Computed values

Formula; Space group; System; Method; Remark; Result
U3Co2Si7; Cmmm, No. 65; -; r2SCAN meta-GGA; -; cell volume per atom 16 Å³ per atom
Mn4RhS8; R3m, No. 160; temperature: 300; Boltzmann equation in r2SCAN; "without scattering by electrons or spins; metallic, and in good metals electrons carry most of the heat; the lattice part leaves out scattering by electrons, so may be too high"; "average κ_L (r2SCAN, 300 K) 4.82 W/(m K); 300 K lattice thermal conductivity (LTC) in the lowest-κ direction from r2SCAN Boltzmann transport calculations 4.46 W/(m K); lattice thermal conductivity anisotropy ratio κ_max/κ_min at 300 K (BTE, r2SCAN) 1.24"
SrPd3Ga2; P6/mmm, No. 191; -; r2SCAN meta-GGA; -; bulk modulus B_0 111 GPa
Cu2SnTeSe2; Imm2, No. 44; -; Meep, on r2SCAN; -; "wire grid polarizer contrast ratio at 365 nm 19.5 dB; transmittance of the wire-grid polariser at a wavelength of 365 nm 69 %"
Sc2BiO; P4/nmm, No. 129; -; anisotropic Eliashberg theory in r2SCAN; -; T_c (anisotropic Eliashberg, r2SCAN) 0.2 K
Ho3Pt7Ge4; C2/m, No. 12; -; anisotropic Eliashberg theory in r2SCAN; -; T_c (anisotropic Eliashberg, r2SCAN) 1.2 K
orthorhombic Ni3Sn2; -; -; r2SCAN meta-GGA; -; net magnetization 0.0 μB per atom
Ba2GeSi3O10; P21, No. 4; -; r2SCAN meta-GGA; -; cell volume per atom 15 Å³ per atom
HfVO4; P2/c, No. 13; -; HSE06, on the structure from r2SCAN+U; -; electronic contribution to the dielectric constant 5.36
Mg6Au; Cmcm, No. 63; (112) face; r2SCAN meta-GGA; -; E_vac − E_F 3.6 eV
Mn2Al; I4/mmm, No. 139; (110) face; r2SCAN meta-GGA; -; γ_surf 1.6 J/m²
AgGa2AsSe2; I-4m2, No. 119; -; strained cells' stresses (r2SCAN); -; longitudinal modulus used as AMSET input 94 GPa
CoTi2O2(PO4)2; P21/c, No. 14; -; HSE06 hybrid DFT; -; "HSE06 maximum zone-center phonon frequency without the non-analytical term correction 1166 cm⁻¹; HSE06-calculated scattering efficiency S of the strongest Raman band above 50 cm⁻¹ 730.1 10⁻⁹ per cm and steradian; HSE06-calculated total Raman efficiency S_tot for shifts above 50 cm⁻¹ without LO lines 1511.1 10⁻⁹ per cm and steradian; area of the dominant Raman line normalised to that of the whole spectrum, from the HSE06 hybrid functional 48 %; position of the strongest Raman peak (HSE06) 714 cm⁻¹"
Zr3Al3C5; P63/mmc, No. 194; wavelength: 555, thickness: 200; DFT (PBEsol); -; "minimum plasma frequency over polarization directions 0.60 eV; plasma frequency anisotropy ω_p,mid/ω_p,max along the principal axes 1; photon-energy span of the optically clear window above the lowest-lying plasmon mode 0.03 eV; optical reflectivity at a wavelength of 555 nm 32 %; plasmonic figure of merit −ε′/ε″ at 555 nm 0.00; CIE 1976 lightness (L*) 63.2"
Sc3AsTe2; C2/m, No. 12; -; r2SCAN+rVV10; -; bulk modulus B_0 75 GPa
Mg3HgTe4; P-43m, No. 215; temperature: 300, mass of: Hg, mass: 112.4; Boltzmann equation in r2SCAN+rVV10, with Hg's mass set to 112.4; -; "relative coherence contribution to the lattice thermal conductivity at 300 K (BTE, r2SCAN, one element's mass changed) 3.19 %; 4-phonon to total scattering rate ratio τ_4ph⁻¹/τ_tot⁻¹ for heat-carrying modes with one element's mass rescaled (phonon BTE, r2SCAN, 300 K) 27.7 %; κ-weighted median phonon MFP at 300 K with mass substitution on one element (Boltzmann transport, r2SCAN meta-GGA) 41.5 nm; lattice thermal conductivity along the a axis at 300 K from the Boltzmann transport equation in r2SCAN with the atomic mass of one element changed 3.15 W/(m K); b-direction κ_ph at 300 K from the Peierls–Boltzmann equation at the r²SCAN level, with one element assigned a different atomic mass 3.15 W/(m K); κ_L along c at 300 K (r2SCAN BTE, mass of one atomic species changed) 3.15 W/(m K)"
Li2HgTl; P4/mmm, No. 123; (100) face; r2SCAN+rVV10; -; γ_surf 0.7 J/m²
Ca4Te3S; R3m; (11-20) surface; r2SCAN+rVV10; -; γ_surf 0.3 J/m²
Mn6FeCo; P4/mmm; (110) surface; r2SCAN meta-GGA; -; γ_surf 2.1 J/m²
Be2SnSiSb4; I-4, No. 82; -; r2SCAN meta-GGA; -; "a-axis lattice thermal conductivity at 300 K (r2SCAN, phonon BTE) 27.02 W/(m K); lattice thermal conductivity along the b axis at 300 K (BTE, r2SCAN) 27.02 W/(m K); phonon thermal conductivity along the c axis at 300 K from r2SCAN Boltzmann transport calculations 22.92 W/(m K); cutoff MFP giving half of the total lattice thermal conductivity at 300 K by the BTE with the r2SCAN meta-GGA 395.0 nm; Tr(κ_L)/3 of the isotopically pure material at 300 K (BTE, r2SCAN functional) 26.77 W/(m K); four-phonon contribution to the total scattering rate of heat-carrying phonons at 300 K (BTE, r2SCAN) 7.9 %"
MgCdZn2Te4; I-42m, No. 121; -; derived from AMSET without the carriers' screening of phonons (r2SCAN's bands fitted to HSE06's, with spin-orbit coupling), and from the phonons' Boltzmann equation (r2SCAN+rVV10); -; maximum p-type thermoelectric figure of merit at 900 K (κ_L scaled from 300 K) 0.58
CrSbO4; I41md, No. 109; -; r2SCAN meta-GGA; -; "G 115 GPa; modulus of elasticity 295 GPa"
Hf2Sb3Te; Pnnm, No. 58; -; r2SCAN+rVV10; -; "G 45 GPa; modulus of elasticity 116 GPa"
double perovskite La2MgGeO6; -; -; HSE06 hybrid DFT; -; calculated bandgap energy 6.0 eV